Calculated properties

We ran r2SCAN on CsCuS4 (C2/c, monoclinic) and found that its total magnetic moment per atom is 0.00 μB/atom.